Calculated properties

## low quartz (SiO2), N–F complex (N_O–F_i), charge -1, spin 1/2, about C1 symmetry, nucleus: O with 2 Si at 1.61 Å, 3.35 Å from the atom with the most spin
HSE06 results
¹⁷O Fermi contact term: -2.34 MHz
anisotropic part b of the ¹⁷O hyperfine interaction (A∥ = a_iso + 2b): -0.75 MHz
¹⁷O C_Q: -5.58 MHz
quadrupolar asymmetry parameter η_Q: 0.18
local spin population from Voronoi analysis: 0.005 electrons
site-projected net spin of p character (PAW sphere): 0.002 electrons

## wurtzite ZnO in P63mc, Cu on Zn's site next to a vacancy of O, charge +2, spin 1/2, about Cs symmetry, nucleus: O with 4 Zn at 1.97 to 1.98 Å, 5.07 Å from the atom with the most spin
DD-PBE0 on HSE06 geometries results
¹⁷O Fermi contact term: -1.45 MHz
anisotropic part b of the ¹⁷O hyperfine interaction (A∥ = a_iso + 2b): -0.78 MHz
¹⁷O C_Q: -0.58 MHz
local spin population from Voronoi analysis: 0.004 electrons

## ordered Hf0.5Zr0.5O2 in Pc, Fe dopant on a Hf site (FeHf), polar orthorhombic phase, Hf and Zr in alternate (001) planes, charge +2, spin 2, about C1 symmetry, nucleus: O with 1 Fe at 1.85 Å, 2 Zr at 2.19 to 2.65 Å and 1 Hf at 2.35 Å, 1.85 Å from the atom with the most spin
HSE06 results
remark: a lower, rearranged state exists; the ground state is unsure
¹⁷O Fermi contact term: -3.17 MHz
anisotropic part b of the ¹⁷O hyperfine interaction (A∥ = a_iso + 2b): 5.82 MHz
¹⁷O C_Q: -7.06 MHz
quadrupolar asymmetry parameter η_Q: 0.11
local spin population from Voronoi analysis: -0.002 electrons
local s-channel spin population (PAW-sphere projection): 0.001 electrons

## monoclinic HfO2 in P21/c, native Hf interstitial (Hf_i), charge +3, spin 1/2, about C1 symmetry, nucleus: O with 3 Hf at 2.00 to 2.08 Å, 3.98 Å from the atom with the most spin
PBEsol on HSE06 geometries results
¹⁷O Fermi contact term: -0.53 MHz
anisotropic part b of the ¹⁷O hyperfine interaction (A∥ = a_iso + 2b): -2.83 MHz
¹⁷O C_Q: -1.06 MHz
local spin population from Voronoi analysis: 0.021 electrons

## alpha-Al2O3 in R-3c, C on Al's site, charge +3, spin 1, about C1 symmetry, nucleus: O with 4 Al at 1.87 to 2.06 Å, 2.44 Å from the atom with the most spin
HSE06 results
¹⁷O Fermi contact term: -11.6 MHz
anisotropic part b of the ¹⁷O hyperfine interaction (A∥ = a_iso + 2b): -14.1 MHz
local spin population from Voronoi analysis: 0.162 electrons
local s-channel spin population (PAW-sphere projection): 0.004 electrons
site-projected net spin of p character (PAW sphere): 0.143 electrons

## rutile (TiO2), Cu dopant on a Ti site (CuTi), charge -1, spin 1, about D2h symmetry, nucleus: O with 3 Ti at 1.95 to 1.99 Å, 4.51 Å from the atom with the most spin, mean of 2 alike
r2SCAN on HSE06 geometries results
remark: in a test radical the isotropic part was over 25% off the all-electron value
¹⁷O Fermi contact term: -1.54 MHz
anisotropic part b of the ¹⁷O hyperfine interaction (A∥ = a_iso + 2b): -0.64 MHz

## zircon-type HfSiO4, Si antisite on the Hf site (SiHf), charge +2, spin 1, about C1 symmetry, nucleus: O with 1 Si at 1.64 Å and 2 Hf at 2.15 to 2.23 Å, 4.46 Å from the atom with the most spin
HSE06 results
remark: a lower, rearranged state exists
¹⁷O Fermi contact term: -8.94 MHz
anisotropic part b of the ¹⁷O hyperfine interaction (A∥ = a_iso + 2b): -9.09 MHz
local spin population from Voronoi analysis: 0.103 electrons
local s-channel spin population (PAW-sphere projection): 0.003 electrons
site-projected net spin of p character (PAW sphere): 0.092 electrons

## ZnGaInO4 in P2/m, Sn–vacancy complex (SnGa–VGa), Ga and Zn ordered in rows, charge -1, spin 1/2, about C1 symmetry, nucleus: O with 1 Ga at 1.88 Å and 1 Zn at 1.99 Å, with the most spin
HSE06 results
remark: this charge is never the stable one
¹⁷O Fermi contact term: -46.1 MHz
anisotropic part b of the ¹⁷O hyperfine interaction (A∥ = a_iso + 2b): -123 MHz
¹⁷O C_Q: -13.4 MHz
quadrupolar asymmetry parameter η_Q: 0.45
local spin population from Voronoi analysis: 0.817 electrons
local s-channel spin population (PAW-sphere projection): 0.012 electrons

## β-Ga2O3 in C2/m, vacancy of Ga, charge +2, spin 3/2, on the Ga site with 4 O at a mean 1.84 Å, about C1 symmetry, nucleus: O with 2 Ga at 1.98 to 2.00 Å, with the most spin
r2SCAN on HSE06 geometries results
remark: a lower, rearranged state exists; the state is in doubt; the ground state is unsure; in a test radical the isotropic part was over 25% off the all-electron value
¹⁷O Fermi contact term: -33.7 MHz
anisotropic part b of the ¹⁷O hyperfine interaction (A∥ = a_iso + 2b): -44.3 MHz

## sinoite (Si2N2O), F–H complex (F_O–H_i), charge -1, spin 1/2, about Cs symmetry, nucleus: O with 2 Si at 1.62 Å, 3.32 Å from the atom with the most spin
DD-PBE0 on HSE06 geometries results
remark: this charge is never the stable one
¹⁷O Fermi contact term: -5.79 MHz
anisotropic part b of the ¹⁷O hyperfine interaction (A∥ = a_iso + 2b): -1.88 MHz
¹⁷O C_Q: -5.28 MHz
local spin population from Voronoi analysis: 0.027 electrons

## A-La2O3, vacant O site (VO), charge -1, spin 1/2, on the O site with 6 La at a mean 2.73 Å, about C3v symmetry, nucleus: O with 4 La at 2.35 to 2.45 Å, 4.63 Å from the atom with the most spin, mean of 3 alike
DD-PBE0 on HSE06 geometries results
remark: this charge is never the stable one; the defect's images may have set the spin's place
¹⁷O Fermi contact term: -1.87 MHz
anisotropic part b of the ¹⁷O hyperfine interaction (A∥ = a_iso + 2b): -0.21 MHz
¹⁷O C_Q: -0.47 MHz
local spin population from Voronoi analysis: 0.003 electrons

## monoclinic ZrO2 in P21/c, Ge dopant on a Zr site (GeZr), charge -1, spin 1/2, about C1 symmetry, nucleus: O with 3 Zr at 2.08 to 2.19 Å, 2.57 Å from the atom with the most spin
HSE06 results
remark: this charge is never the stable one
¹⁷O Fermi contact term: -32.5 MHz
anisotropic part b of the ¹⁷O hyperfine interaction (A∥ = a_iso + 2b): -4.87 MHz
¹⁷O C_Q: -1.08 MHz
quadrupolar asymmetry parameter η_Q: 0.15
local spin population from Voronoi analysis: 0.042 electrons
local s-channel spin population (PAW-sphere projection): 0.004 electrons

## alpha-quartz GeO2 in P3121, H at an interstitial site (H_i), charge 0, spin 1/2, about C1 symmetry, nucleus: O with 1 H at 0.98 Å and 1 Ge at 1.78 Å, 2.24 Å from the atom with the most spin
DD-PBE0 on HSE06 geometries results
remark: this charge is never the stable one
¹⁷O Fermi contact term: -222 MHz
anisotropic part b of the ¹⁷O hyperfine interaction (A∥ = a_iso + 2b): -12.9 MHz
¹⁷O C_Q: 7.33 MHz
local spin population from Voronoi analysis: 0.109 electrons